Simulation summary

Crystal, Case, Theory, Remark, Zero-point correction to the activation energy of diffusion [eV]
additional C atom in a-Ru50Ta50, average over structural realizations, DFT-r2SCAN, not checked against measurements; a learned potential made the glass, -0.02